First-principles data

Na₃P (space group Fm3̄m)
functional: GW (G₀W₀@PBE)
theoretical minimum direct band gap: 1.340 eV

Y2CdSe4 (space group Fd-3m), at 1.5 GPa
functional: WC
theoretical minimum direct band gap: 0.472 eV

CaSnO3 (space group R3m), at 4 GPa
functional: r²SCAN
theoretical minimum direct band gap: 4.041 eV

ordered Ga₀.₅Al₀.₅N (space group P3m1)
functional: GW (G₀W₀@PBE)
theoretical minimum direct band gap: 4.062 eV

MgSn2O4 (space group Imma)
functional: PBE0@PBE
theoretical minimum direct band gap: 2.953 eV

LiH₂OCl (space group Cmcm)
functional: PBE+D3
theoretical minimum direct band gap: 5.393 eV

BeCd2ZnSe4 (space group Pm)
functional: HSE06@PBE
theoretical minimum direct band gap: 1.743 eV

ScCu₂InO₄ (space group P3̄m1)
functional: HSE06
theoretical minimum direct band gap: 3.112 eV

BiSeCl (space group Pnma), under an applied pressure of 1.5 GPa
functional: PBE0@PBE
theoretical minimum direct band gap: 3.121 eV

quartz-type GeO₂, biaxially strained by +2% in the (0001) plane
functional: revPBE
theoretical minimum direct band gap: 3.614 eV
measured: unstrained GeO2 (hexagonal, quartz type, P3121): band gap = 6.6 eV

NbRhS₄, ultrathin sheet
functional: LDA
theoretical minimum direct band gap: 0.191 eV

γ-Li₃PS₄
functional: PBE0
theoretical minimum direct band gap: 4.663 eV